r2SCAN meta-GGA gives the (010) orthorhombic In₂SnTeO₈ surface in Cmmm, no. 65 (film 10.5 angstroms in thickness) an EA of 6.00 eV. HSE06 hybrid DFT gives the (101̄0) trigonal CaSn₂Te₃ surface in P3̄m1, no. 164 (film 7.7 angstroms in thickness) an EA of 4.12 eV. r2SCAN meta-GGA predicts that the (110) face of monoclinic iron(II) fluoride (FeF₂) in C2/m, no. 12 (film 9.2 angstroms in thickness) (remark: not the ground state) has an EA of 3.93 eV. DFT (PBEsol) gives the (010) monoclinic FrRbCu₂Te₂ surface in Cm, no. 8 (film 4.3 angstroms in thickness) an EA of 2.67 eV. DFT (PBEsol) predicts that a two-dimensional (2D) nanosheet of ZrSnS₄ has an EA of 6.31 eV. HSE06 hybrid DFT predicts that the (010) surface of SrO2 in C2/c (5.7 Å film) has an EA of 1.05 eV. HSEsol predicts that Sc-site Zr (ZrSc) in a sheet of scandium oxybromide (ScOBr) (site fraction 1/8) (remark: doubtful) has an EA of 3.25 eV. HISS predicts that the (010) surface of SrWO4 in P2/c (17.3 Å film) has an EA of 3.06 eV. HSEsol+SOC gives the (100) tetragonal In₄AlP₄Sb surface in I4̄m2, no. 119 (film 4.2 angstroms in thickness) (remark: doubtful: this k-mesh is coarse for a metal) an EA of 3.45 eV. SOGGA predicts that the (110) chalcopyrite zinc germanium nitride surface (film 8.0 angstroms in thickness) has an EA of 4.35 eV. HSE06+D3(BJ) gives a two-dimensional (2D) nanosheet of triclinic Be₂H₃BO₅ in P1, no. 1 (1L) (remark: doubtful) an EA of 0.72 eV. r2SCAN meta-GGA predicts that the (010) surface of ZnTiN2 in Pna21 (16.2 Å film) has an EA of 2.47 eV. r2SCAN meta-GGA gives the (010) face of lithium azide (LiN₃) (film 8.2 angstroms in thickness) an EA of 1.78 eV. r2SCAN meta-GGA gives the (112̄0) trigonal TiSiC₂ surface in P3m1, no. 156 (film 4.9 angstroms in thickness) an EA of 3.71 eV. HISS predicts that a sheet of HfSnS4 has an EA of 5.44 eV. TM predicts that the (111) vacancy-ordered double perovskite rubidium hafnium chloride surface (film 5.8 angstroms in thickness) has an EA of 2.62 eV. DFT (PBEsol) gives the (010) monoclinic ZnSnAsSb surface in Cc, no. 9 (film 8.6 angstroms in thickness) an EA of 4.43 eV. HSE06 hybrid DFT gives the (10-10) surface of ZnBi2O6 in P-31m (9.5 Å film) an EA of 6.17 eV. HISS+SOC gives the (010) surface of In4GaP4Sb in Imm2 (4.2 Å film) an EA of 3.69 eV. HSE06@PBE predicts that the (110) chalcopyrite silver gallium sulfide surface (film 12.0 angstroms in thickness) has an EA of 4.02 eV. r2SCAN+D3(BJ)-ATM gives the (100) orthorhombic Cd₂ZnSeTe₂ surface in Cmc2₁, no. 36 (film 6.6 angstroms in thickness) an EA of 3.63 eV. HISS gives Se-site Te (TeSe) in a sheet of hafnium diselenide (HfSe₂) (site fraction 1/32) an EA of 4.80 eV. SCAN predicts that the (11-20) surface of InGaAlAs3 in P3m1 (8.2 Å film) has an EA of 3.93 eV. HSE06 hybrid DFT predicts that the (110) tetragonal MoGaO₄ surface in I4₁md, no. 109 (film 6.9 angstroms in thickness) has an EA of 5.06 eV.